With PET-MAD-S 1.6 (machine-learned potential), we obtain for Mg3Cd3S3TeSe2 [P31m] an atomic volume of 26.8 Å³ per atom. Calculations on the NbTaCS (010) surface [No. 44] (9.5 Å thin film) with PBE yield a calculated band gap of 0.00 eV. Calculations on a two-dimensional crystal of ordered W0.5Mo0.5O2 [No. 8] (2 layers thick) with HSE06@PBE yield an ionisation energy of 6.73 eV. With r2SCAN+rVV10, we obtain for nisbite (nickel diantimonide) a calculated band gap of 0.00 eV. With PBEsol, we obtain for an indium-for-zinc substitution (In(Zn)) (7-fold site) in Zn4HfSrSb4 [No. 10] (12.5% In-doped) a DOS near EF (about ±0.4 eV) of 0.375 states/eV per atom. Calculations on Ti3CN2 [I4/mmm] with r2SCAN yield a DOS near EF (about ±0.2 eV) of 0.342 states/eV per atom. Calculations on a neutral carbon-site vacancy (V(C)) (next to 1 Si) in GeSi3C3Sn [No. 156] (32-atom simulation cell, with respect to the elemental phases) with PBEsol (remark: doubtful: it includes the strain energy of another functional's geometry) yield a formation energy E_f of 0.18 eV. With PBE, we obtain for the (100) surface of FeB-type HfSi [Pnma] (10.4 Å film) a specific surface energy of 2.43 J/m^2. Calculations on ordered Mg1.5Zn0.5SiO4 [No. 164] with rigid-ion Morse (force field) yield a compression modulus of 113 GPa. With optB88-vdW, we obtain for GaCr3 [No. 223] a DOS near EF (about ±0.4 eV) of 0.712 states/eV per atom. Calculations on a neutral chlorine-site vacancy (V(Cl)) (next to 6 K) in ordered Cs0.25K0.75Cl [No. 221] (32-atom simulation cell, with respect to the elemental phases) with PBE yield a formation energy E_f of 4.43 eV. Calculations on a film with its surfaces parallel to the (0001) planes of niobium disilicide (NbSi2) (ca. 13 Å thick, outermost niobium exchanged for hafnium) with vdW-DF2 yield a workfunction of 3.48 eV. Calculations on a two-dimensional crystal of ScSb3Te6 with PBEsol yield an EA of 4.29 eV. With LDA, we obtain for a gallium-for-titanium substitution (Ga(Ti)) in a sheet of ordered Zr0.5Ti0.5PCl (1 out of 6) (remark: doubtful: it includes the strain energy of another functional's geometry) a substitution energy E_sub of 2.47 eV. Calculations on Si2CGe [No. 156] with PBE yield a length of lattice vector a of 3.468 angstrom and a lattice parameter c of 5.978 angstrom. With HSE06@PBE, we obtain for the AlGaInN3 (001) surface [No. 4] (14.7 Å thin film) an EA of 4.16 eV. With LDA, we obtain for the dhcp cobalt metal (0001) surface (14.1 Å thin film) (remark: doubtful: it includes the strain energy of another functional's geometry) a specific surface energy of 2.65 J/m^2. Experimentally, Co (phase not stated) has a mean surface energy of 2.282 J/m² (high temperature, printed temperature unit doubtful). With revTPSS, we obtain for scandium monotelluride (ScTe) [No. 194] a DOS near EF (about ±0.4 eV) of 0.612 states/eV per atom. With AM05, we obtain for the (010) facet of titanium monosilicide (TiSi) [No. 65] (6.3 Å thin film) (remark: doubtful: it includes the strain energy of another functional's geometry) a specific surface energy of 1.42 J/m^2. Calculations on a two-dimensional crystal of tolbachite (cupric chloride) [No. 12] (2 layers thick) with PBE0 yield a magnetic moment of 0.33 μB per atom. With SevenNet-0 (machine-learned potential), we obtain for HfLi8O6 [No. 148] an E_form of -2.25 eV atom⁻¹. With RPBE, we obtain for the (101) surface of CuO [P42/mmc] (10.2 Å film) a DOS near EF (about ±0.2 eV) of 0.599 states/eV per atom. With r2SCAN+D3(BJ), we obtain for a sheet of CuInTe2 [P-4m2] (1 layer) a calculated minimum direct energy gap of 1.153 eV. When bulk CuInTe2 (chalcopyrite, I-42d) is measured, the band gap is 1.01 eV. Calculations on the (111) surface of cubic Ag2O [Pn-3m] (8.1 Å film) with PBEsol yield a specific surface energy of 0.60 J/m^2.